Within r²SCAN, ZnIrMg₂Ba [P4/mmm] is found to have an absorption of a small sphere in water (400 to 700 nm) of 15 μm²/μm³ and an absorption of a small sphere in water (700 to 1350 nm) of 15 μm²/μm³.

Within r2SCAN+rVV10, C₁₂H₁₁NO₃ [P1̄] is found to have an energy above hull of 188 meV/atom, a cohesive energy of 5.12 eV/atom and a density of 1.53 g/cm³.

Rb2PbPuSe4 [P2/m] was studied in r2SCAN+rVV10 shifted to the HSE06 gap, where its calculated onset above band gap equals 0.33 eV, its onset of direct absorption at 10 per μm equals 1.86 eV, its direct absorption at 589 nm equals 6.5 per μm and its efficiency of an ideal solar cell 0.5 μm thick by direct absorption equals 19.3 %.

Al₃Zn₃CuPd₂ [P6̄2m] was studied in r²SCAN, where its mean Bader basin volume (Pd) equals 22.1 Å³, its mean Bader basin volume (Cu) equals 15.5 Å³, its mean Bader basin volume (Zn) equals 13.7 Å³ and its mean Bader basin volume (Al) equals 8.9 Å³.

PbTh₇ [Fm3̄m] was studied in r²SCAN, where its field gradient Vzz (Pb) equals 0.00 ×10²¹ V/m².

Within r²SCAN, CuCeLaS₄ [P2₁/m] is found to have a mean Bader basin volume (La) of 20.5 Å³, a mean Bader basin volume (Ce) of 19.4 Å³, a mean Bader basin volume (Cu) of 12.1 Å³ and a mean Bader basin volume (S) of 24.9 Å³.

Within r²SCAN, Ru₆TiSc₅ [Immm] is found to have a unscreened plasma energy of free electrons of 6.36 eV, a least unscreened plasma energy over polarisations of 6.10 eV, a lowest plasmon of 11.09 eV, a sunlight absorbed by an opaque piece of 41 %, a daylight through a 10 nm film of 28 % and a width of hyperbolic range of 0.00 eV.

Within r²SCAN, NdPdGa [Pnma] is found to have an elastic constant (C11) of 118 GPa, an elastic constant (C12) of 61.0 GPa, an elastic constant (C13) of 73.4 GPa, an elastic constant (C22) of 146 GPa, an elastic constant (C23) of 93.0 GPa and an elastic constant (C33) of 125 GPa.

Within r²SCAN, Rh₃MnLa₂Ge₄ [P4̄m2] is found to have a shear modulus of 62.1 GPa, a Young's modulus of 158 GPa, a Poisson ratio of 0.27, a density of 8.23 g/cm³, a hydrostatic bulk modulus of 115 GPa and a universal anisotropy index of 0.35.

Within r2SCAN shifted to the HSE06 gap + SOC, AgRb₅PoO₂ [P4/mmm] is found to have a refractive index at long wavelengths of 1.89, an electronic permittivity of 3.59, a refractive index at 589 nm of 2.05, a birefringence at long wavelengths of 0.102, a birefringence at 589 nm of 0.146 and an onset of direct absorption at 1 per μm of 2.37 eV.

InZn₂Au₅ [Cmmm] was studied in r²SCAN, where its states at Fermi level with spin-orbit coupling equals 0.22 per eV per atom.

Within r²SCAN, Ga₁₂FeSc₄ [Im3̄m] is found to have a states at the Fermi level of 0.31 per eV per atom.

Ce₂OBr₃ [C2/m] was studied in r2SCAN+rVV10, where its hole mass (along b) equals 2.3 m_e.

Within r²SCAN, PtTa₃N [Cmcm] is found to have a nearest neighbours (Ta–N) of 2.15 Å and a nearest neighbours (Ta–Pt) of 2.73 Å.

Al₂Au₇Mg [I4/mmm] was studied in r²SCAN, where its unscreened plasma energy of free electrons equals 7.35 eV, its least unscreened plasma energy over polarisations equals 6.90 eV, its plasmonic quality −ε1/ε2 at 633 nm equals 1.8, its sunlight absorbed by an opaque piece equals 18 %, its daylight through a 10 nm film equals 28 % and its width of hyperbolic range equals 0.00 eV.

Within r2SCAN+rVV10, Fr3Sb2Br9 [P-3m1] is found to have a formation energy of -1.33 eV/atom.